We ran B3LYP-D4/C-PCM with no outer waters on aqueous [Ga(C6H5O7)(OH)(H2O)2]⁻ (octahedral, singlet, ligand bound by 1 alcohol O and 2 carboxyl O, protonated at carboxyl O; ligand, in any protonation state: citrate) and found that its bond length from Ga to the ligand's alcohol O is 1.932 Å, its Ga–O(carboxy) bond length, shortest is 2.010 angstrom, its longest bond distance between Ga and a carboxyl O of the ligand is 2.015 angstrom, its d(Ga–OH) is 1.876 angstrom, its shortest bond distance between gallium and an aqua ligand is 2.089 angstrom and its d_max(Ga–OH2) is 2.115 angstrom.
When the aqueous [Ga(C₄H₃O₆)(H₂O)₃] complex (octahedral, singlet, ligand bound by 1 alcohol O and 2 carboxyl O, protonated at alcohol O; ligand, in any protonation state: L-tartrate) is calculated with B3LYP-D4/C-PCM with no outer waters, the bond length from Ga to the ligand's alcohol O is 1.891 Å, the Ga–O(carboxyl) bond length is 1.988 angstrom, the shortest bond distance between gallium and an aqua ligand is 2.034 angstrom and the d_max(Ga–OH2) is 2.063 angstrom.